DFT results

According to transition-state theory on r2SCAN+rVV10 (no better than guessing on published processes), the initial uptake of bis(tert-butylimido)bis(dimethylamido)molybdenum after the inhibitor butylphosphonic acid (100 Pa; a full layer wherever it stays) on uncovered TiN(100) compared with amorphous Al2O3 having an OH density of 7.2 nm⁻² (precursor supplied at 10 Pa) (remark: this method missed its lab check on sticking probabilities; first steps on ideal surfaces, not a film's selectivity; one patch of a glass that a learned potential made; the slab has a lower form; this approach missed its lab check on selectivity; uptake on TiN(100) is rough) has a log₁₀ of the uptake-rate ratio of TiN(100) to Al2O3 at 150 °C of -100.2.